Computed values

| compound | symmetry | system | theory | remark | result |
|---|---|---|---|---|---|
| SiH2Cl2 adsorbed at the bare (110) facet of GaAs | - | coverage 0.74 per nm², reacted: split into SiH2Cl (on As) and Cl (on Ga), 1 Si-Cl bond opened | ωB97M-V//r²SCAN+rVV10 | the same calculation in r2SCAN+rVV10 missed its lab check; other products may be lower | reaction energy for chemisorption from the gas, with reaction at the surface (negative = exothermic) -1.20 eV |
| monoclinic (P21/c) ZrO2 with S on 3.12% of the anion sites | - | stress-free, Zr32O62S2 cell | PBEsol | not checked against measurements | short lattice constant of the pseudocubic cell 5.139 Å; intermediate pseudo-cubic cell parameter 5.247 Å; largest of the three pseudocubic cell lengths 5.271 Å |
| the gas-phase dissociative ionization e⁻ + WBr5 → WBr4⁺ + Br + 2 e⁻ | - | - | CCSD(T)//ωB97X-D3(BJ) | not checked against measurements | thermodynamic energy threshold E_thr at 0 K 9.81 eV |
| amorphous OsAl | - | melt-quenched | PBEsol | a learned potential made the glass | closest Al···Al contact 2.46 Å; minimum Al–Os interatomic distance 2.37 Å; closest Os···Os contact 2.36 Å |
| SiGe | F-43m | primary Ge recoil, individual trajectory, 144-atom cell, T = 0 K, struck atom bound to 4 Si atoms and given 11.9 eV of kinetic energy, directed about 3° from [-1-1-1] and 3° from the direction of a bonding partner, Si atom 2.4 Å forward along the recoil axis at a lateral offset of 0.1 Å | r²SCAN molecular dynamics | - | E_pot(t = 7.07 fs) − E_pot(perfect crystal) 1.34 eV; E_pot(t = 9.2 fs) − E_pot(perfect crystal) 2.32 eV; E_pot(t = 13.92 fs) − E_pot(perfect crystal) 4.44 eV; E_pot(t = 19.23 fs) − E_pot(perfect crystal) 4.49 eV; E_pot(t = 26.51 fs) − E_pot(perfect crystal) 3.81 eV; E_pot(t = 40.28 fs) − E_pot(perfect crystal) 5.29 eV |
| breakup of a C6 chain into 2 CCC units (all species adsorbed) on the (111) face of rhodium | - | chain-C6: a chain of bare carbon atoms | RPBE//rev-vdW-DF2 | not checked against measurements | ΔE_rxn (species adsorbed separately) 0.28 eV |
| reaction Mo(CH2CHCH2)Cp(CO)2* → Mo(cyclo[CCHCHCHCH])(CH2CHCH2)(CO)2* + H* on Mo(110) precovered with 11.4 H per nm² | - | slab area 1.75 × 10⁻¹⁴ cm² per cell | harmonic transition-state theory on optB88-vdW//rev-vdW-DF2 | the same calculation in rev-vdW-DF2 missed its lab check on clean surfaces' barriers; an adsorbed state may be short-lived; may be too fast, as any rise to the separated fragments isn't counted | base-10 logarithm of the forward reaction rate constant in s⁻¹ at 200 °C -5.4; base-10 logarithm of the forward reaction rate constant in s⁻¹ at 300 °C -2.3; base-10 logarithm of the forward reaction rate constant in s⁻¹ at 400 °C 0.0 |
| rs-MgO (16-f.u. supercell, 4 Mg replaced with Be) | - | one quasi-random cell, (111) film at +2% biaxial strain, space group P1, pseudocubic axes a ≤ b ≤ c, single domain at 0 K and fixed strain | LDA | the same calculation in r2SCAN+rVV10 missed its lab check; for one orientation of the dopants; r2SCAN+rVV10 misses the rise in permittivity seen in real (Be,Mg)O films | Tr(ε_static)/3 10.2; static out-of-plane permittivity 9.58; static dielectric constant ε0 in the a direction 9.90; static κ along the b axis 10.3; static dielectric constant along c 10.4 |
| gas-phase reaction Mg(hmds)2 → Mg(hmds) + hmds | - | hmds: bis(trimethylsilyl)amido | PBE0-D3(BJ) | - | d_reactant(Mg-N), leaving ligand 1.919 Å; summed Wiberg-Mayer bond order to the departing ligand 0.31; k_rel (relaxed force constant) of the bond undergoing dissociation 229 N/m; Bader charge of the leaving ligand in the reactant -0.85 e; De to unrelaxed fragments 425 kJ/mol |
| Ge-substituted anatase TiO2 (1 Ge on Ti sites per 8 formula units) | - | P-42m, cell relaxed at zero pressure, axes as in ideal anatase with a ≤ b | PBEsol on r²SCAN+rVV10 geometries | not checked against measurements | average BEC of O along a -3.07 e; average Born effective charge of O along the b axis -3.07 e; avg. O Born effective charge (BEC, cc component) -2.74 e |
| c-silicon | - | tungsten in an interstitial position, charge +1, spin 1/2, about C3v symmetry, nucleus: Si with 4 Si at 2.34 to 2.35 Å, 4.84 Å from the atom with the most spin | PBEsol on HSE06 geometries | sensitive to the k-mesh | net spin within the atom's Voronoi cell 0.030 electrons |
| Si3N4 glass | - | reaction Si-N + NH3 → Si-NH2 + H-N of one molecule with one Si-N bond, scission of a representative 1.74 Å bond, with 4 N around the attacked silicon and 3 Si around the leaving nitrogen, whose other bonds lie 109° and 130° from it | r²SCAN+rVV10 | a learned potential made the glass; other bonds change too | zero-point vibrational energy correction for the pre-reactive complex with respect to the separated molecule and glass 0.20 eV |
| single gas-phase pair of neutral F and Hg atoms | - | lowest electronic state found, interaction energy divided by the bare nuclear Coulomb repulsion | scalar-relativistic r²SCAN | not checked against measurements | screening function of the repulsive pair potential at 0.6 Å 0.0353; screening function of the repulsive pair potential at 0.7 Å 0.0239; screening function of the repulsive pair potential at 0.8 Å 0.0164; screening function of the repulsive pair potential at 0.9 Å 0.0114; screening function of the repulsive pair potential at 1 Å 0.00785; screening function of the repulsive pair potential at 1.1 Å 0.00533 |
| gas-phase reaction ScCp2(iBu) → ScCp2 + iBu | - | - | a collision-limit estimate on PBE0-D3(BJ) | not checked against measurements | log₁₀ of the upper-bound high-pressure-limit rate coefficient in s⁻¹ at 200 °C -4.7; log₁₀ of the upper-bound high-pressure-limit rate coefficient in s⁻¹ at 300 °C -0.2; log₁₀ of the upper-bound high-pressure-limit rate coefficient in s⁻¹ at 400 °C 3.0 |
| a 4-atom W cluster on Ti(0001) | - | lowest form found, unreacted with the surface | r²SCAN+rVV10 | this method missed its lab check; the slab's magnetism may be an artefact | island binding energy per atom with respect to well-separated adatoms (> 0 if bound) 1.10 eV; formation energy per metal atom (reference: bulk metal) 1.77 eV; Eb = (E_slab + n E_atom − E_cluster/slab)/n 6.59 eV; fragmentation energy into adsorbed clusters of 2 and 2 atoms 2.24 eV |
| anatase titania | I41/amd | substitutional copper impurity at the titanium site, charge -1, spin 1, about D2d symmetry, nucleus: Cu with 6 O at 1.96 to 1.99 Å, part of the defect and with the most spin | r²SCAN on HSE06 geometries | transition-metal guests' couplings missed their lab check; much of the isotropic part may be the PAW potential's error; the orbital term is left out, and may be large | ⁶³Cu isotropic hyperfine constant -228 MHz |